Task: estimate the r2SCAN result for HfZrAu (space group I4mm).
Answer: reflectance (450 nm) 56 %, reflectance (550 nm) 55 %, reflectance (633 nm) 52 % and reflectance (650 nm) 50 %

Task: estimate the r2SCAN+rVV10 result for monoclinic Ca₂In₄Bi₃ (space group #12).
Answer: reflectance (450 nm) 73 %, reflectance (550 nm) 71 %, reflectance (633 nm) 70 % and reflectance (650 nm) 70 %

Q: What does r2SCAN give for tetragonal La₂Ag₃Al₄Sn (space group #115)?
A: The reflectance (450 nm) is 55 %, the reflectance (550 nm) is 54 %, the reflectance (633 nm) is 58 % and the reflectance (650 nm) is 59 %.

Task: estimate the r2SCAN result for tetragonal Ag₄AuO₄ (space group #87).
Answer: reflectance (450 nm) 34 %, reflectance (550 nm) 27 %, reflectance (633 nm) 26 % and reflectance (650 nm) 26 %

Task: estimate the r2SCAN result for tetragonal LaRhCuP₂ (space group #119).
Answer: reflectance (450 nm) 44 %, reflectance (550 nm) 51 %, reflectance (633 nm) 52 % and reflectance (650 nm) 52 %

Task: estimate the r2SCAN result for tetragonal Hf₃ZrIr₁₂ (space group #123).
Answer: reflectance (450 nm) 46 %, reflectance (550 nm) 47 %, reflectance (633 nm) 53 % and reflectance (650 nm) 52 %

Task: estimate the r2SCAN result for CuCo2Se4 (space group C2/m).
Answer: reflectance (450 nm) 47 %, reflectance (550 nm) 55 %, reflectance (633 nm) 54 % and reflectance (650 nm) 52 %

Task: estimate the r2SCAN result for rhombohedral Ti₆CBi (space group #166).
Answer: reflectance (450 nm) 52 %, reflectance (550 nm) 59 %, reflectance (633 nm) 58 % and reflectance (650 nm) 58 %